Relaxed structures from a DFT study of interstitial O near the interface of Al2O3 on Al0.25Ga0.75N(0001)

They can include metastable forms and reference structures, such as a clean host or a free molecule. Learned potentials proposed many of the starting structures, and made any amorphous part.

A periodic cell (Al71Ga56H4N75O80, charge -1, net moment 1 μB), relaxed in r2SCAN:
286
Lattice="11.4785 0 0 -0.4415 11.47 0 -0.3357 -0.4538 23.5157" pbc="T T T"
N 3.485 0.877 0.026
N 5.572 3.169 0.051
N 2.523 3.986 0.127
N 10.943 4.786 0.109
N 7.838 5.487 0.075
N 0.795 10.084 0.065
N 0.349 1.674 0.197
N 8.715 2.391 0.158
N 4.707 6.281 0.203
N 6.918 8.586 0.19
N 3.944 9.323 0.247
N 6.529 0.159 0.319
N 1.731 7.073 0.274
N 10.037 7.836 0.323
N 9.105 10.914 0.331
Al 5.166 1.451 0.73
Ga 2.176 2.168 0.725
Ga 10.469 3 0.745
Ga 7.342 3.712 0.69
Ga 4.315 4.457 0.764
Ga 1.213 5.245 0.796
Ga 9.568 5.992 0.804
Ga 6.533 6.757 0.779
Al 3.484 7.569 0.835
Ga 0.35 8.346 0.846
Ga 2.561 10.614 0.756
Ga 10.949 11.331 0.801
Al 8.276 0.712 0.882
Ga 8.663 9.083 0.897
Al 5.659 9.83 0.855
N 5.164 1.388 2.678
N 2.145 2.163 2.703
N 10.509 2.963 2.702
N 7.392 3.72 2.692
N 4.309 4.485 2.727
N 6.516 6.794 2.736
N 3.392 7.556 2.727
N 5.654 9.891 2.744
N 2.545 10.665 2.722
N 10.941 11.369 2.748
N 8.232 0.679 2.761
N 1.233 5.3 2.753
N 9.606 6.009 2.762
N 0.388 8.303 2.79
N 8.719 9.087 2.816
Al 6.496 0.181 3.343
Al 3.436 0.928 3.338
Ga 5.631 3.189 3.322
Ga 2.541 3.971 3.34
Ga 4.745 6.279 3.347
Ga 3.863 9.362 3.342
Ga 0.359 1.695 3.355
Ga 8.73 2.471 3.356
Ga 10.945 4.74 3.373
Ga 7.826 5.497 3.354
Al 1.677 7.041 3.367
Ga 10.063 7.802 3.377
Ga 6.944 8.576 3.4
Ga 0.802 10.113 3.393
Ga 9.157 10.889 3.389
N 6.519 0.179 5.245
N 3.401 0.899 5.257
N 0.31 1.723 5.315
N 8.784 2.473 5.318
N 5.642 3.212 5.282
N 2.541 3.973 5.293
N 10.925 4.699 5.332
N 7.807 5.541 5.307
N 4.792 6.312 5.304
N 1.662 7.035 5.264
N 10.029 7.837 5.329
N 3.836 9.39 5.293
N 0.823 10.13 5.34
N 9.168 10.841 5.342
N 6.982 8.562 5.352
Ga 8.283 0.679 5.935
Ga 5.173 1.429 5.908
Ga 7.413 3.731 5.919
Ga 4.314 4.505 5.891
Ga 1.219 5.252 5.941
Ga 9.605 6.018 5.91
Al 6.527 6.804 5.903
Ga 3.428 7.583 5.904
Ga 0.345 8.329 5.929
Al 8.728 9.089 5.921
Ga 5.628 9.869 5.916
Al 2.549 10.635 5.925
Ga 11.385 -0.08 5.962
Ga 2.094 2.193 5.954
Al 10.504 2.958 5.956
N 4.267 4.497 7.833
N 9.622 6.002 7.847
N 6.536 6.806 7.788
N 3.438 7.632 7.849
N 8.745 9.11 7.812
N 2.571 10.617 7.826
N -0.06 -0.043 7.919
N 8.288 0.707 7.898
N 5.162 1.449 7.859
N 2.056 2.236 7.936
N 10.504 2.908 7.87
N 7.443 3.697 7.87
N 1.252 5.228 7.906
N 0.346 8.324 7.874
N 5.581 9.881 7.865
Ga 5.631 3.241 8.445
Ga 4.756 6.306 8.407
Ga 6.96 8.618 8.432
Ga 6.5 0.196 8.517
Ga 3.397 0.934 8.525
Al 8.756 2.452 8.475
Al 2.565 3.985 8.494
Ga 10.921 4.728 8.521
Ga 7.846 5.523 8.465
Ga 1.686 7.051 8.48
Ga 10.043 7.792 8.47
Al 3.852 9.381 8.476
Ga 0.81 10.108 8.53
Ga 9.201 10.884 8.516
Al 0.331 1.689 8.565
N 4.763 6.29 10.32
N 8.791 2.472 10.359
N 5.613 3.282 10.377
N 2.644 4.014 10.403
N 7.822 5.538 10.407
N 1.707 7.043 10.423
N 10.03 7.76 10.392
N 6.932 8.693 10.362
N 3.851 9.418 10.374
N 6.459 0.208 10.484
N 3.369 0.917 10.495
N 0.305 1.675 10.523
N 10.898 4.71 10.492
N 0.861 10.065 10.49
N 9.228 10.878 10.47
Ga 7.418 3.724 10.925
Ga 6.5 6.855 10.941
Al 4.385 4.577 10.984
Ga 1.243 5.256 10.969
Ga 3.484 7.593 10.993
Ga 0.327 8.254 11.032
Ga 8.738 9.092 10.988
Al 5.596 9.895 10.988
Ga 8.289 0.687 11.072
Ga 5.124 1.536 11.057
Ga 2.079 2.267 11.084
Al 10.475 2.947 11.068
Al 2.562 10.619 11.121
Ga -0.041 -0.211 11.245
Ga 9.554 6.02 11.184
H 8.324 0.695 12.605
O 4.76 4.783 12.727
O 6.561 7.289 12.712
O 5.348 9.83 12.722
O 7.368 3.379 12.761
O 1.184 5.184 12.797
O 3.81 7.416 12.803
O 0.097 7.821 12.808
O 9.006 8.919 12.81
O 4.746 2.101 12.865
O 10.425 3.046 12.884
O 2.645 10.848 12.914
O 1.872 2.569 12.982
O 8.974 6.06 12.999
O -0.152 10.625 13.068
Al 5.729 3.446 13.623
Al 8.104 7.593 13.552
Al 0.506 3.755 13.705
Al 5.288 8.207 13.704
Al 8.797 2.848 13.752
Al 4.206 10.66 13.817
Al 3.929 5.954 13.861
Al 10.541 9.014 13.904
Al 3.321 2.328 13.977
Al 0.806 6.636 13.967
Al 1.667 -0.177 14.208
O 8.696 1.264 14.61
O -0.367 5.394 14.641
O 5.534 0.355 14.791
O 4.148 3.705 14.845
Al 9.302 5.681 14.812
O 2.394 6.152 14.768
O 6.933 8.521 14.75
O 5.096 6.722 14.913
O 4.238 9.244 14.861
O 0.406 0.846 15.007
O 3.087 0.914 14.999
O 9.436 7.549 14.972
O 6.663 2.898 15.093
O 9.03 3.925 15.082
O 0.398 8.185 15.118
O 9.53 10.13 15.105
Al 10.169 0.399 15.249
Al 7.037 1.056 15.406
O 0.852 3.384 15.42
O 7.484 5.802 15.541
O 1.479 10.102 15.486
Al 8.021 9.489 15.81
Al 6.479 7.208 16.019
Al 7.489 4.106 16.208
Al 4.485 0.76 16.324
Al -0.144 4.722 16.364
O 7.296 10.978 16.368
Al 0.549 1.92 16.529
Al 2.323 6.288 16.525
Al 4.369 3.886 16.61
Al 3.957 9.013 16.552
Al 0.963 8.973 16.715
O 10.314 1.225 16.784
O 9.724 5.682 16.826
O 2.537 7.998 16.895
O 6.155 1.3 17.006
Al 9.608 7.463 16.951
O 7.95 8.156 17.001
O 3.848 2.286 17.134
O 0.74 6.012 17.08
O 5.282 7.939 17.221
O 5.942 4.413 17.269
O 10.749 8.793 17.335
O 3.945 10.66 17.287
O 3.287 5.082 17.372
O -0.243 3.364 17.558
O 8.486 3.673 17.685
Al 7.167 0.245 17.894
Al 9.608 2.346 17.944
O 1.521 1.317 17.976
O 1.546 9.753 18.389
O 8.475 1.071 18.639
Al 9.074 5.221 18.576
Al 3.245 2.218 18.79
O 9.705 7.059 18.881
Al 5.056 7.576 18.939
Al 10.294 9.231 18.997
Al 1.531 -0.118 19.069
Al 5.881 4.537 19.085
O 5.902 10.684 19.071
O 2.089 3.562 19.241
O 8.684 10.007 19.242
Al 4.08 10.563 19.196
O -0.632 10.934 19.209
Al 0.264 3.327 19.34
Al 2.922 5.194 19.279
O 3.756 8.733 19.318
O 4.649 5.916 19.358
O 1.7 6.542 19.436
O 3.393 0.516 19.464
O 10.53 2.041 19.496
O 4.771 3.182 19.548
O 10.636 4.801 19.529
Al 1.945 8.352 19.519
Al 9.829 0.377 19.575
O 7.525 5.1 19.596
Al -0.176 6.545 19.682
Al 7.1 9.583 19.719
O 6.49 7.989 19.808
O 0.098 8.399 19.971
O 1.58 -0.354 21.027
O 6.695 1.969 21.232
O 0.531 3.48 21.237
O 3.04 5.003 21.199
O 3.991 10.539 21.204
O 9.271 0.514 21.302
O 3.399 2.18 21.45
Al 5.207 2.833 21.416
O 5.789 4.656 21.434
O 2.04 8.584 21.353
Al 3.174 0.361 21.548
O 8.917 3.746 21.485
Al 7.583 5.032 21.519
O 10.812 6.267 21.462
O 7.214 9.663 21.497
O 8.011 6.829 21.614
O 4.821 7.547 21.618
O 10.009 9.189 21.633
Al 0.47 9.508 21.622
Al 10.582 4.446 21.692
Al 8.315 2.022 21.774
Al 2.225 3.523 21.756
Al 4.464 5.799 21.842
Al 6.615 7.977 21.753
Al 3.668 8.919 21.884
Al 9.628 7.445 22.006
Al 8.728 10.379 22.026
H 0.013 1.201 22.691
H 6.216 -0.309 22.808
H 1.358 6.643 22.768

A periodic cell (Al71Ga56H4N75O80, charge -1, net moment 1 μB), relaxed in r2SCAN:
286
Lattice="11.4785 0 0 -0.4415 11.47 0 -0.3357 -0.4538 23.5157" pbc="T T T"
N 3.482 0.884 0.016
N 5.569 3.174 0.045
N 2.524 3.996 0.122
N 10.942 4.79 0.104
N 7.836 5.49 0.07
N 0.796 10.087 0.057
N 0.349 1.679 0.195
N 8.715 2.395 0.155
N 4.704 6.285 0.195
N 6.915 8.589 0.189
N 3.941 9.326 0.241
N 6.529 0.162 0.316
N 1.729 7.079 0.272
N 10.034 7.839 0.33
N 9.105 10.917 0.336
Al 5.165 1.455 0.724
Ga 2.175 2.176 0.719
Ga 10.469 3.006 0.743
Ga 7.34 3.716 0.685
Ga 2.56 10.619 0.749
Ga 4.316 4.463 0.762
Ga 1.212 5.251 0.794
Ga 9.566 5.994 0.803
Ga 6.53 6.758 0.775
Al 3.482 7.572 0.833
Ga 0.349 8.351 0.845
Ga 10.951 11.334 0.799
Al 8.275 0.717 0.88
Ga 8.66 9.087 0.9
Al 5.655 9.833 0.851
N 5.163 1.393 2.672
N 2.146 2.17 2.698
N 10.509 2.97 2.7
N 7.39 3.726 2.688
N 4.308 4.492 2.725
N 6.515 6.798 2.734
N 3.391 7.56 2.725
N 5.652 9.894 2.742
N 2.545 10.669 2.717
N 10.942 11.373 2.746
N 8.232 0.684 2.76
N 1.232 5.306 2.751
N 9.605 6.012 2.761
N 0.388 8.307 2.789
N 8.717 9.091 2.818
Al 6.494 0.184 3.337
Al 3.435 0.933 3.333
Ga 0.359 1.7 3.35
Ga 5.63 3.195 3.318
Ga 2.541 3.978 3.338
Ga 4.744 6.285 3.349
Ga 3.861 9.365 3.342
Ga 8.728 2.477 3.35
Ga 10.944 4.747 3.375
Ga 7.825 5.503 3.354
Al 1.677 7.046 3.368
Ga 10.063 7.806 3.377
Ga 6.943 8.58 3.401
Ga 0.803 10.117 3.391
Ga 9.157 10.893 3.388
N 6.516 0.183 5.238
N 3.4 0.902 5.252
N 0.31 1.728 5.31
N 8.781 2.481 5.31
N 5.64 3.219 5.279
N 2.54 3.983 5.292
N 10.926 4.71 5.335
N 7.808 5.549 5.309
N 4.792 6.319 5.308
N 1.663 7.04 5.267
N 10.032 7.841 5.329
N 3.835 9.392 5.295
N 0.823 10.132 5.339
N 9.169 10.844 5.342
N 6.985 8.566 5.353
Ga 8.281 0.686 5.923
Ga 5.171 1.434 5.902
Ga 2.096 2.201 5.946
Al 10.502 2.964 5.946
Ga 7.412 3.738 5.915
Ga 4.315 4.512 5.893
Ga 1.22 5.261 5.949
Ga 9.604 6.028 5.919
Al 6.527 6.81 5.908
Ga 3.426 7.586 5.915
Ga 0.345 8.331 5.933
Al 8.732 9.09 5.925
Ga 5.629 9.872 5.914
Al 2.549 10.638 5.924
Ga 11.387 -0.076 5.958
N 4.269 4.506 7.835
N 6.536 6.814 7.794
N 8.755 9.105 7.819
N 2.57 10.618 7.824
N -0.055 -0.039 7.914
N 8.284 0.715 7.881
N 5.159 1.454 7.851
N 2.06 2.246 7.924
N 10.499 2.915 7.854
N 7.44 3.706 7.867
N 1.254 5.239 7.919
N 9.621 6.017 7.859
N 3.436 7.634 7.865
N 0.349 8.324 7.879
N 5.585 9.883 7.861
Ga 5.63 3.244 8.44
Ga 4.761 6.311 8.42
Ga 6.965 8.626 8.44
Ga 6.501 0.201 8.505
Ga 3.393 0.936 8.515
Al 0.333 1.704 8.541
Al 8.752 2.458 8.464
Al 2.569 3.99 8.495
Ga 10.916 4.73 8.514
Ga 7.844 5.53 8.469
Ga 1.681 7.064 8.511
Ga 10.06 7.798 8.505
Al 3.857 9.387 8.477
Ga 0.81 10.103 8.535
Ga 9.196 10.892 8.493
N 8.783 2.476 10.346
N 4.776 6.294 10.337
N 5.609 3.279 10.373
N 2.652 4.015 10.406
N 7.819 5.542 10.413
N 10.065 7.764 10.445
N 6.944 8.709 10.371
N 3.858 9.428 10.374
N 9.217 10.895 10.434
N 6.46 0.214 10.466
N 3.362 0.914 10.482
N 0.308 1.705 10.485
N 10.889 4.708 10.477
N 1.702 7.056 10.472
N 0.854 10.061 10.494
Ga 7.412 3.723 10.924
Ga 5.121 1.526 11.037
Al 4.395 4.575 10.991
Ga 1.237 5.246 10.954
Ga 6.516 6.873 10.966
Ga 3.498 7.608 10.994
Ga 8.757 9.116 10.997
Al 5.601 9.913 10.995
Ga 8.285 0.693 11.061
Ga 2.081 2.264 11.08
Al 10.464 2.948 11.055
Al 2.553 10.619 11.113
Ga -0.054 -0.156 11.162
Ga 9.553 6.011 11.18
Ga 0.343 8.266 11.154
H 8.322 0.686 12.594
O 4.792 4.762 12.74
O 6.635 7.355 12.724
O 5.351 9.896 12.735
O 7.351 3.356 12.755
O 1.11 5.134 12.766
O 3.896 7.466 12.79
O 9.096 8.98 12.812
O 4.735 2.037 12.851
O 10.403 2.999 12.871
O 2.611 10.819 12.905
O 1.87 2.513 12.988
O 9.006 6.082 12.996
O 0.228 7.939 13.031
O -0.23 10.806 12.961
Al 5.71 3.382 13.634
Al 8.2 7.657 13.562
Al 0.486 3.688 13.7
Al 5.346 8.278 13.712
Al 8.773 2.837 13.755
Al 4.032 6.006 13.812
Al 4.178 10.715 13.829
Al 10.641 9.27 13.9
Al 3.312 2.223 13.987
Al 0.816 6.504 14.005
Al 1.598 -0.227 14.184
O 8.689 1.26 14.616
O -0.386 5.247 14.604
O 2.499 5.998 14.665
O 5.538 0.387 14.819
O 4.182 3.555 14.847
Al 9.312 5.671 14.797
O 6.969 8.57 14.759
O 5.149 6.776 14.91
O 4.235 9.293 14.873
O 0.407 0.832 15.045
O 3.078 0.758 14.998
O 9.486 7.545 14.97
O 6.696 2.887 15.089
O 9.024 3.914 15.086
O 0.767 9.77 15.091
O 9.491 10.176 15.095
Al 10.159 0.43 15.265
Al 7.046 1.067 15.435
O 0.857 3.318 15.422
O 7.517 5.806 15.573
O 0.633 7.351 15.635
Al 8.025 9.527 15.842
Al 6.536 7.23 16.02
Al 7.486 4.103 16.211
Al -0.178 4.624 16.321
Al 4.506 0.764 16.354
Al 2.313 6.365 16.383
O 7.286 10.999 16.412
Al 0.544 1.891 16.556
Al 4.337 3.886 16.593
Al 0.948 8.892 16.614
Al 4.056 9.028 16.575
O 10.294 1.225 16.81
O 9.789 5.679 16.818
Al 9.651 7.465 16.873
O 2.629 8.048 16.872
O 6.157 1.328 17.037
O 7.991 8.162 16.993
O 3.821 2.279 17.134
O 0.836 5.807 17.121
O 5.355 7.961 17.236
O 5.927 4.392 17.251
O 3.29 5.144 17.306
O 10.746 8.803 17.3
O 3.97 10.67 17.304
O -0.25 3.342 17.57
O 8.495 3.693 17.688
Al 7.164 0.275 17.933
O 1.518 1.311 17.989
Al 9.602 2.356 17.972
O 1.534 9.754 18.31
Al 9.088 5.247 18.567
O 8.47 1.095 18.679
Al 3.25 2.223 18.803
O 9.724 7.066 18.87
Al 5.065 7.578 18.942
Al 1.528 -0.134 19.05
Al 10.288 9.23 18.956
Al 5.881 4.536 19.063
O 5.909 10.697 19.097
O 2.093 3.585 19.205
Al 2.91 5.227 19.212
O 8.684 10.014 19.234
Al 4.094 10.571 19.218
O -0.634 10.932 19.195
Al 0.271 3.334 19.345
O 4.647 5.917 19.332
O 3.762 8.743 19.309
O 1.679 6.568 19.395
O 3.397 0.514 19.464
O 10.539 2.046 19.516
O 4.782 3.175 19.54
O 10.643 4.811 19.534
Al 1.94 8.376 19.481
Al 9.838 0.378 19.584
O 7.522 5.113 19.583
Al -0.184 6.566 19.707
Al 7.108 9.586 19.725
O 6.495 7.994 19.817
O 0.095 8.426 19.958
O 1.582 -0.362 21.009
O 6.697 1.971 21.232
O 0.541 3.494 21.232
O 3.03 5.025 21.172
O 3.99 10.541 21.206
O 9.279 0.514 21.31
O 2.039 8.584 21.329
O 3.393 2.191 21.433
Al 5.211 2.838 21.408
O 5.785 4.661 21.428
Al 3.169 0.366 21.539
O 8.916 3.752 21.479
Al 7.579 5.036 21.508
O 10.814 6.28 21.472
O 7.22 9.665 21.502
O 8.011 6.831 21.614
O 4.818 7.549 21.609
O 10.009 9.188 21.641
Al 0.467 9.505 21.609
Al 10.582 4.451 21.686
Al 8.319 2.025 21.771
Al 2.232 3.545 21.751
Al 4.456 5.803 21.832
Al 6.614 7.98 21.755
Al 3.661 8.917 21.877
Al 9.622 7.452 22.015
Al 8.733 10.38 22.032
H 0.01 1.206 22.688
H 6.219 -0.307 22.805
H 1.357 6.649 22.767

A periodic cell (Al71Ga56H4N75O80), relaxed in r2SCAN:
286
Lattice="11.4785 0 0 -0.4415 11.47 0 -0.3357 -0.4538 23.5157" pbc="T T T"
N 3.502 0.878 0.022
N 5.584 3.174 0.048
N 2.538 3.988 0.127
N 10.957 4.785 0.102
N 7.851 5.491 0.072
N 0.809 10.086 0.065
N 0.361 1.676 0.199
N 8.725 2.394 0.165
N 4.72 6.287 0.191
N 6.93 8.587 0.189
N 6.542 0.16 0.321
N 1.743 7.075 0.272
N 10.051 7.838 0.316
N 3.957 9.325 0.254
N 9.12 10.914 0.341
Al 5.181 1.455 0.733
Ga 2.188 2.17 0.725
Ga 10.481 3.003 0.747
Ga 7.353 3.717 0.695
Ga 4.328 4.465 0.763
Ga 1.224 5.247 0.794
Ga 9.583 5.993 0.801
Ga 6.543 6.758 0.779
Al 3.495 7.568 0.837
Ga 0.362 8.346 0.847
Ga 2.574 10.618 0.761
Ga 10.963 11.335 0.808
Al 8.288 0.714 0.887
Ga 8.676 9.08 0.899
Al 5.673 9.832 0.86
N 5.173 1.392 2.678
N 2.154 2.166 2.702
N 10.516 2.969 2.705
N 7.398 3.727 2.695
N 4.317 4.491 2.727
N 6.523 6.798 2.738
N 3.4 7.558 2.728
N 5.663 9.893 2.748
N 2.554 10.668 2.723
N 8.24 0.682 2.766
N 1.239 5.303 2.751
N 9.613 6.013 2.759
N 0.395 8.306 2.79
N 8.726 9.088 2.818
N 10.95 11.372 2.752
Al 6.502 0.184 3.343
Al 3.444 0.932 3.337
Ga 5.638 3.194 3.321
Ga 2.547 3.976 3.336
Ga 3.871 9.364 3.343
Ga 0.366 1.7 3.353
Ga 8.736 2.476 3.355
Ga 10.951 4.747 3.374
Ga 7.834 5.504 3.356
Ga 4.753 6.283 3.351
Al 1.683 7.044 3.366
Ga 10.071 7.804 3.378
Ga 6.952 8.578 3.405
Ga 0.81 10.115 3.393
Ga 9.164 10.891 3.39
N 6.519 0.182 5.245
N 3.405 0.902 5.256
N 0.311 1.729 5.314
N 8.782 2.481 5.319
N 5.644 3.217 5.283
N 2.541 3.981 5.29
N 10.926 4.71 5.336
N 7.811 5.549 5.314
N 4.795 6.318 5.312
N 1.663 7.039 5.266
N 10.033 7.841 5.331
N 3.839 9.393 5.296
N 0.826 10.132 5.342
N 9.17 10.844 5.346
N 6.986 8.566 5.361
Ga 8.282 0.685 5.926
Ga 5.175 1.433 5.905
Ga 2.098 2.199 5.943
Al 10.504 2.966 5.947
Ga 7.413 3.739 5.916
Ga 4.315 4.508 5.885
Ga 1.22 5.259 5.942
Ga 9.607 6.028 5.917
Al 6.53 6.809 5.911
Ga 3.426 7.588 5.904
Ga 0.347 8.332 5.928
Al 8.734 9.091 5.923
Ga 5.629 9.873 5.917
Al 2.552 10.638 5.923
Ga 11.388 -0.075 5.955
N 4.262 4.498 7.829
N 6.533 6.812 7.806
N 8.753 9.109 7.821
N 2.571 10.62 7.825
N -0.061 -0.036 7.915
N 8.279 0.716 7.891
N 5.159 1.452 7.859
N 2.058 2.241 7.923
N 10.497 2.921 7.861
N 7.436 3.71 7.875
N 1.247 5.235 7.916
N 9.62 6.019 7.864
N 3.426 7.637 7.853
N 0.344 8.328 7.877
N 5.58 9.884 7.872
Ga 5.623 3.244 8.439
Ga 4.738 6.307 8.39
Ga 6.965 8.633 8.429
Ga 6.495 0.201 8.516
Ga 3.392 0.936 8.516
Al 0.33 1.705 8.535
Al 8.749 2.461 8.461
Al 2.561 3.986 8.485
Ga 10.915 4.734 8.515
Ga 7.849 5.528 8.467
Ga 1.675 7.06 8.493
Ga 10.057 7.803 8.494
Al 3.848 9.382 8.478
Ga 0.81 10.108 8.523
Ga 9.193 10.896 8.49
N 8.776 2.485 10.346
N 4.734 6.287 10.305
N 5.599 3.282 10.377
N 2.634 4.011 10.398
N 7.823 5.549 10.438
N 1.682 7.048 10.449
N 10.057 7.775 10.444
N 6.945 8.708 10.37
N 3.843 9.413 10.382
N 9.21 10.9 10.442
N 6.45 0.211 10.495
N 3.359 0.914 10.489
N 0.3 1.709 10.481
N 10.878 4.721 10.5
N 0.851 10.072 10.482
Ga 7.4 3.722 10.919
Ga 6.466 6.864 10.865
Al 4.37 4.575 10.976
Ga 1.235 5.245 10.952
Ga 3.463 7.588 10.997
Ga 8.763 9.126 10.987
Al 5.586 9.899 10.994
Ga -0.055 -0.147 11.149
Ga 8.279 0.703 11.054
Ga 5.107 1.534 11.056
Ga 2.073 2.263 11.073
Al 10.46 2.95 11.051
Ga 0.349 8.281 11.118
Al 2.547 10.621 11.118
Ga 9.556 6.035 11.179
H 8.353 0.751 12.59
O 6.454 7.286 12.644
O 4.74 4.768 12.72
O 5.313 9.82 12.735
O 7.339 3.374 12.759
O 1.154 5.13 12.78
O 3.75 7.382 12.817
O 9.053 8.926 12.84
O 4.709 2.071 12.877
O 10.398 2.999 12.869
O -0.239 10.805 12.947
O 2.604 10.832 12.917
O 1.851 2.515 12.98
O 0.241 7.959 12.975
O 9.001 6.194 13.125
Al 7.981 7.647 13.367
Al 5.689 3.424 13.612
Al 8.766 2.789 13.714
Al 0.493 3.671 13.717
Al 5.196 8.187 13.68
Al 4.164 10.665 13.823
Al 3.903 5.909 13.872
Al 10.67 9.289 13.899
Al 3.283 2.283 14.007
Al 0.771 6.505 13.951
Al 1.578 -0.157 14.175
O 8.632 1.247 14.629
O -0.391 5.205 14.602
O 7.014 8.478 14.699
O 5.488 0.356 14.806
O 4.105 3.697 14.834
Al 9.316 5.574 14.846
O 2.362 6.102 14.781
O 5.104 6.711 14.889
O 4.209 9.241 14.873
O 3.025 0.828 15.019
O 0.342 0.908 14.97
O 6.594 2.895 15.101
O 8.975 3.848 15.064
O 0.767 9.875 15.125
O 9.459 10.179 15.061
O 10.224 7.693 15.157
Al 10.126 0.434 15.253
Al 6.986 1.06 15.42
O 0.937 3.342 15.437
O 7.55 5.805 15.514
O 0.186 7.478 15.471
Al 8.005 9.525 15.807
Al 6.513 7.178 15.976
Al 7.476 4.079 16.198
Al 4.461 0.746 16.344
Al -0.087 4.653 16.371
O 7.231 10.956 16.392
Al 0.542 1.89 16.535
Al 2.302 6.26 16.545
Al 4.383 3.885 16.598
Al 0.889 9.007 16.647
Al 3.975 8.98 16.577
O 10.297 1.169 16.817
O 9.775 5.671 16.764
O 2.462 8.03 16.759
O 8.072 8.092 16.856
O 6.131 1.303 17.024
O 3.838 2.289 17.12
Al 9.722 7.443 17.067
O 5.329 7.92 17.197
O 5.963 4.426 17.253
O 0.834 5.784 17.263
O 3.931 10.64 17.273
O 3.368 5.126 17.364
O 10.749 8.85 17.407
O -0.271 3.307 17.54
O 8.495 3.672 17.667
Al 7.151 0.26 17.915
Al 9.604 2.333 17.946
O 1.514 1.302 17.964
O 1.537 9.775 18.332
Al 9.096 5.182 18.582
O 8.458 1.081 18.657
Al 3.289 2.236 18.802
O 9.733 6.99 18.87
Al 5.087 7.572 18.935
Al 1.549 -0.103 19.072
Al 5.901 4.541 19.083
Al 10.326 9.305 19.055
O 5.896 10.689 19.079
O 2.108 3.566 19.208
O 3.756 8.726 19.225
O 8.686 10.018 19.23
Al 4.083 10.56 19.195
Al 0.285 3.31 19.325
Al 2.938 5.203 19.265
O -0.618 10.978 19.273
O 3.41 0.522 19.444
O 4.679 5.92 19.368
O 10.518 2.055 19.506
O 4.797 3.181 19.533
O 10.661 4.773 19.526
O 1.746 6.572 19.455
Al 1.947 8.376 19.505
Al 9.823 0.402 19.595
O 7.546 5.092 19.59
Al -0.132 6.518 19.678
Al 7.106 9.614 19.744
O 6.518 8.011 19.791
O 0.112 8.398 19.966
O 1.616 -0.357 21.024
O 6.705 1.963 21.232
O 0.557 3.468 21.226
O 3.059 4.994 21.186
O 4.001 10.524 21.18
O 9.271 0.516 21.315
O 2.065 8.6 21.337
O 3.42 2.18 21.434
Al 5.227 2.837 21.427
O 5.807 4.656 21.428
O 10.83 6.259 21.449
O 8.928 3.745 21.485
Al 7.599 5.033 21.525
O 7.226 9.671 21.51
Al 3.198 0.361 21.555
O 8.027 6.833 21.603
O 4.835 7.559 21.595
O 10.021 9.193 21.613
Al 0.497 9.515 21.634
Al 10.601 4.432 21.683
Al 8.321 2.026 21.785
Al 2.244 3.521 21.76
Al 4.479 5.804 21.828
Al 6.633 7.98 21.758
Al 3.682 8.921 21.902
Al 9.648 7.441 21.999
Al 8.744 10.382 22.041
H 0.024 1.204 22.693
H 6.235 -0.305 22.81
H 1.369 6.642 22.766
